DFT results

zinc blende SiC, uniaxially strained by +2% along [110], zero transverse strain | DFT-r2SCAN | hole mass (harmonic mean over directions) 0.474 m_e | energy relative to the unstrained cell 6.001 meV/atom | uniaxial stress, positive in tension 10.06 GPa; vs observed: unstrained SiC (3C, F-43m): hole mass = 0.45 m_e